DFT results

When the dissociative (e,2e) ionization of gas-phase Co(SiH3)(CO) to CO⁺ and neutral Co(SiH3) is calculated with PBE0-D3(BJ)//ωB97X-D3(BJ) (remark: not checked against measurements), the thermochemical threshold energy at 0 K is 15.40 eV.
When RP-phase Sr3Ti2O7 with 4 Ca_Sr per 2 f.u. (lowest arrangement found, stress-free, space group Cmc21, the ideal Ruddlesden-Popper cell's axes a ≤ b) is calculated with PBEsol on r2SCAN+rVV10 geometries (remark: this method missed its lab check), the optical permittivity along a is 5.53, the optical permittivity along b is 5.53 and the optical permittivity along c is 5.30.
When the N_O defect in a-In-Ga-Zn-O with a cation ratio of In:Ga:Zn = 2:3:1 (at an O site originally bonded to Ga at 1.86 Å, Ga at 2.06 Å, In at 2.20 Å, In at 2.23 Å) is calculated with DD-PBE0 (remark: a learned potential made the glass; not checked against measurements, and a related check on crystals missed; a single hole may be bound too weakly; one site in one model), the transition level below conduction band (+1/0) is 1.38 eV, the transition level below conduction band (0/-1) is 1.90 eV, the transition level above valence band (+1/0) is 2.47 eV and the transition level above valence band (0/-1) is 1.94 eV.
We ran LC-ωPBE-D3(BJ)/SMD//B3LYP-D4 on the aqueous cleavage of the Y-O bond of Y(OH)2(H2O)-OY(OH)2(H2O) (a cluster model of Y2O3) by HF2⁻ (3 further explicit waters, etchant at 1 mol/L, an alternative to the lowest path found, a path on which the metal first binds the new group) (remark: this method missed its lab check; the metal has fewer neighbors than in many solids, so may react far more easily than its film; the metal may hold too few waters; ωB97M-V's barriers on metals are below measured ones; forms with a further bridge, which can be much lower, were left out) and found that its Gibbs energy barrier at 25 °C (largest rise from the reactants or any minimum reached first) is 47.8 kJ/mol.
When the second transition state in the aqueous cleavage of the Si-O bond of Si(OH)3-OPO(OH)2 (a cluster model of phosphosilicate glass) by OH⁻ (3 further explicit waters, etchant at 1 mol/L, associative path; at this point: Si-O breaks) is calculated with B3LYP-D4/C-PCM, the Si-O distance (bond to the leaving group) is 2.208 Å and the magnitude of the imaginary frequency is 141 cm-1.
When a Zn atom (bonded to 4 O; 3.53 Å from the defect) at an O vacancy holding one H (charge -1; as H on metal; the missing O was bonded to 3 Ga; nearest metals Ga at 1.3 Å, Ga at 2.0 Å, Ga at 2.4 Å, Ga at 3.0 Å and Ga at 3.5 Å) in amorphous ternary oxide containing gallium and zinc in a mole ratio of 5 to 1 is calculated with r2SCAN (remark: such values missed their lab check; a learned potential made the glass; metals trap two of the electrons, and in HSE06 such forms are almost never as stable as charge +1), the quadrupole coupling C_Q of ⁶⁷Zn is 21.8 MHz and the field-gradient asymmetry η is 0.87.
When a 180° domain wall on the (010) plane of Pca2_1 Zr0.986Si0.014O2 (with the tetragonal pattern kept and the polar layers in register, one random arrangement of 216 sites) is calculated with r2SCAN+rVV10 (remark: not checked against measurements; a lower form on the path isn't counted), the wall energy is 226 mJ/m².
When the product complex for the gas-phase silylation reaction Co(CH2CHCH2)(CO)3 + SiH4 → Co(SiH3)(CO)3 + CH3CHCH2 (singlet) is calculated with PW6B95-D3(BJ)//ωB97X-D3(BJ) (remark: not checked against measurements), the enthalpy at 298 K relative to the separated reactants is -59.6 kJ/mol.